Formula	Symmetry	System	Functional	Remark	Result
amorphous InGaZnO4 with 6.9 OH per nm²	-	reaction O-InEt2* + H2O → O-InEt(OH)* + C2H6 (co-reactant's ligand exchange; following O-H* + InEt3 → O-InEt2* + C2H6; the grafted In is bonded to two O of the surface), 1.16 nm² cell	r²SCAN+rVV10	one patch of a glass that a learned potential made; other bonds change too	d(In–O) of the new bond in the product 2.15 Å
elementary step *CH3CH2I → *CH2CH2I + *H on Rh(111) in the presence of 1.9 adsorbed MeCp per nm²	-	1.57 nm² cell	r²SCAN+rVV10//rev-vdW-DF2	the same calculation in rev-vdW-DF2 missed its lab check on clean surfaces' barriers; only an estimate, as no saddle converged; the slab's lower magnetic state isn't used; a reactant or product has no intact minimum; further bonds break past the saddle	energy barrier for the surface reaction from the adsorbed initial state 0.89 eV
the reaction Si3H8* → SiH3SiH2SiH2* + H* on Co/Si-terminated CoSi(100) precovered with 8.5 Cl per nm²	-	1.17 nm² cell	optB88-vdW//rev-vdW-DF2	the same calculation in rev-vdW-DF2 missed its lab check on clean surfaces' barriers; the surface itself rearranges; the layer rearranges into a higher form than its reference, and a lower one may exist	reverse activation barrier from the separately adsorbed products 0.32 eV; transition-state energy referenced to the vapor-phase reactant 0.67 eV
one additional He atom incorporated in an amorphous Ti35Al15N50 matrix	-	mean over cells, without zero-point energy	DFT (r2SCAN)	not checked against measurements; the glass itself settled at a site, which makes this unsure; a most stable site has a host atom moved to another place, and a lower one may have been missed; a learned potential made the glass	ΔE_sol,min per atom (He gas reference) 0.66 eV
β-gallia	C2/m	Zn–F complex (Zn_Ga–F_O), charge +1, spin 1/2, on the Ga site with 4 O at a mean 1.84 Å and the O site with 3 Ga at a mean 1.91 Å, about C1 symmetry, nucleus: Ga with 4 O at 1.82 to 1.88 Å, 3.28 Å from the atom with the most spin	r²SCAN on HSE06 geometries	-	e²qQ/h for ⁶⁹Ga 21.0 MHz; N↑ − N↓ in the atom's Voronoi cell -0.003 electrons
AlOs	Pm-3m	La diffusion via vacancies, starting from La on Os's site and a vacancy of Os, whose lowest pair has La moved to Al's site, rich limits set by the pure elements or spontaneous vacancies, ignoring other compounds	optB86b-vdW on r²SCAN geometries	the same calculation in r2SCAN missed its lab check; an upper bound; diffusion in real samples may be far faster	Q with thermal equilibrium vacancies (Os-rich limit) 3.81 eV; Q with thermal equilibrium vacancies (Al-rich limit) 3.08 eV
amorphous multicomponent oxide with In, Ga and Zn cations in a mole ratio of 1:1:4	-	O atom (neighbours Ga at 1.87 Å (which has 4 O), Zn at 2.00 Å (4 O), Zn at 2.07 Å (4 O), Zn at 2.15 Å (4 O); 3.15 Å from the defect) at an O vacancy (charge +2; the missing O was bonded to 1 In, 1 Ga and 2 Zn; nearest metals Zn at 2.6 Å, In at 2.6 Å, Ga at 2.7 Å, Zn at 2.8 Å and Ga at 3.2 Å), 1 eV broadening, energy scale calibrated to ZnO's measured peak	r²SCAN with half a core hole	such values missed their lab check; a learned potential made the glass	O K-edge XANES onset energy at σ = 0.25 Mb 532.26 eV; center of gravity of the O K-edge absorption from 528 to 548 eV 538.61 eV; O K-edge NEXAFS peak position (1st of 4) 534.1 eV; E_peak (O K-edge XAS, 2nd of 4 peaks) 536.7 eV; energy of the 3rd of 4 peaks in the O K-edge XAS spectrum 541.6 eV; energy position of peak 4 of 4 in the O K-edge X-ray absorption near-edge structure 544.2 eV
pyridine adsorbed on AlN(0001), with three F for every four top Al atoms	-	coverage 1.00 per nm², intact	r²SCAN+rVV10	the slab has an unscreened polarization field; a bond of the surface opens	Bader charge on the adsorbate (net, positive for electron loss) 0.06 e; shift in the local vacuum level above the surface upon adsorption -0.37 eV
α-AlF3(01-12) with one added AlF3 unit	-	reaction Al(CH3CN)* + 3 F* → AlF3(CH3CN)(g) at the added Al atom (originally bonded to 5 F), 1.92 nm² cell	r²SCAN+rVV10	not checked against measurements; a state may be metastable	energy change on desorption of the etch product 2.82 eV
Al3YN4	Cm	substitutional Pt on the Y site, an ordered alloy	hybrid DFT (HSE06)	spin-orbit coupling matters here, and is left out; less sure for a partly filled d or f shell; the host's gap may be too narrow	double acceptor level (−/2−) above Ev 2.94 eV; double acceptor level (−/2−) below Ec 0.79 eV
SiO2(101) (α-cristobalite, 4.9 Si–CH3 nm⁻²)	-	O atom (in O4Ru; bonded to Ru, and to Si of the surface) of reacted RuO4 (turned into CH3O4Ru (with CH3 from the slab, on Si)), coverage 0.61 per nm²	PBEsol ΔSCF on r²SCAN+rVV10 geometries	not checked against measurements; other products may be lower	chemical shift ΔEb of the oxygen 1s binding energy relative to oxygen bonded to ruthenium in RuO4 vapour -2.83 eV
the reaction SiClN(CH3)2* → SiN(CH3)2* + Cl* on Ni/Si-terminated NiSi(010) (axes b < a < c)	-	-	optB88-vdW//rev-vdW-DF2	the same calculation in rev-vdW-DF2 missed its lab check	energy barrier for the surface reaction from the adsorbed initial state 0.75 eV
the reaction HCN* → CH* + N* on Si-terminated tetragonal WSi2(112) precovered with 12.1 N per nm²	-	1.24 nm² cell	RPBE//rev-vdW-DF2	the surface itself rearranges; the layer rearranges into a lower form than its reference; the layer has a lower arrangement that the search missed; the barrier may be too high, as the path starts above the reactants' lowest state; the saddle has no imaginary mode on a rigid slab; counts from the reactant's rearranged layer; the top may be too high, as its layer is in a higher form than the reactant's; may include a further rebuilding of the surface; a lower path, on which other bonds change too, may exist; the barrier may be too low, as DFT didn't follow the whole path	energy barrier for the surface reaction from the adsorbed initial state 2.14 eV
Cu2O	Pn-3m	interstitial Ni, in the lowest form on its migration path	DFT (PBEsol)	a rival form or path lies close; not checked against measurements	lowest eigenvalue of the elastic dipole tensor in charge state 0 (positive for lattice expansion) -2.1 eV; intermediate principal elastic dipole component, charge 0 (sign convention: positive = expansive) -0.5 eV; elastic dipole tensor, max. principal value (q = 0, > 0 for expansion) 3.3 eV
the reactant complex of the gas-phase ligand exchange Hf(N(CH3)2)3Cp + SiH2Cl2 → Hf(N(CH3)2)2CpCl + SiH2ClN(CH3)2	-	singlet	r²SCAN-D4//ωB97X-D3(BJ)	not checked against measurements	ΔH_298 with respect to the isolated reactants -26.8 kJ mol⁻¹
O vacancy with added H near the Al2O3/GaN(0001) interface	-	1.1 Å into the amorphous Al2O3 from interface 2, the N face, (000-1), of GaN against Al2O3	DFT (r2SCAN)	one site in one model; the passivant doesn't stay bonded at the defect; the defect moves or rebonds away from this site; its depth differs with its charge; this method missed its lab check	O–H interatomic distance, q = +3 0.995 Å; harmonic O-H stretch wavenumber, charge state +3 3147 cm⁻¹; anharmonic O-H stretch vibration wavenumber, q = +3 2799 cm⁻¹; harmonic ω(O-D) at charge state +3 2291 cm⁻¹; anharmonic O-D stretch wavenumber at charge state +3 2110 cm⁻¹
monoclinic HfO2	P21/c	Ca on Hf's site next to interstitial Cu, charge 0, spin 1/2, about C1 symmetry, nucleus: O with 1 Cu at 1.90 Å, 2 Hf at 2.06 to 2.14 Å and 1 Ca at 2.33 Å, 1.9 Å from the atom with the most spin	r²SCAN on HSE06 geometries	-	e²qQ/h for ¹⁷O -3.93 MHz; N↑ − N↓ in the atom's Voronoi cell 0.097 electrons
reaction Cu(hfac)(cod)* → Cu(cyclo[CH2CH2CHCHCH2CHCHCH])(hfac)* + H* on Al-terminated θ-CuAl2(001) precovered with 13.7 H per nm²	-	1.83 nm² cell, cod: 1,5-cyclooctadiene, hfac: hexafluoroacetylacetonate	rev-vdW-DF2	this method missed its lab check on clean surfaces' barriers; the surface itself rearranges; the layer rearranges into a higher form than its reference, and a lower one may exist; may include a further rebuilding of the surface; it binds differently on the clean surface	TS energy shift, covered minus clean surface, gas-referenced 0.69 eV
the second transition state in the aqueous cleavage of the Zn-Te bond of Zn(OH)(H2O)2-TeH (a cluster model of ZnTe) by H3PO4	-	3 further explicit waters, etchant at 1 mol/L, a path on which the metal first binds the new group; at this point: Zn-Te breaks	ωB97M-V/SMD//B3LYP-D4	-	Zn–Te(leaving group) Wiberg bond index 0.05; intrinsic atomic orbital partial charge on the central zinc atom 1.56 e; q_IAO(leaving Te) -0.72 e
hafnium monocarbide	Fm-3m	Ta diffusion via vacancies, on Hf's site, paired with a vacancy of Hf, rich limits set by the pure elements or spontaneous vacancies, ignoring other compounds	DFT (r2SCAN)	this method missed its lab check; diffusion in real samples may be far faster	Q with thermal equilibrium vacancies (Hf-rich limit) 14.54 eV; Q with thermal equilibrium vacancies (C-rich limit) 13.10 eV
gas-phase reaction MoH2Cp2 + SiH(OSiH3)3 → MoH(Si(OSiH3)3)Cp2 + H2	-	second reactant: a molecular model of a hydride; surface modeled: silica	PBE0-D3(BJ)//ωB97X-D3(BJ)	not checked against measurements	activation enthalpy ΔH‡ at 298 K for the singlet pathway from isolated reactants 165.9 kJ mol⁻¹
gaseous ScH(OiPr)2	-	name: hydridodiisopropoxoscandium	ωB97M-V without VV10//ωB97X-D3(BJ)	-	μ 3.05 D
baddeleyite (zirconium oxide)	-	Si–N complex (Si_Zr–N_O), charge +2, spin 1/2, on the O site with 3 Zr at a mean 2.09 Å, about C1 symmetry, nucleus: Zr with 6 O at 2.05 to 2.28 Å and 1 N at 2.24 Å, 2.24 Å from the atom with the most spin	DD-PBE0 on HSE06 geometries	the isotropic part lacks core polarization	anisotropic component (A∥ − A_iso)/2 of the ⁹¹Zr hyperfine tensor 0.59 MHz
polar Pca2₁ phase of HfO2 with 3.12 cat.% Be and compensating vacancies on 1.56% of O sites	-	clamped to the polar phase's (111) plane at 0% biaxial strain, in its own lowest orientation, one quasi-random Hf31BeO63 cell	DFT (r2SCAN)	not checked against measurements	film energy relative to the polar orthorhombic phase (Pca2_1) film 0.0 meV per formula unit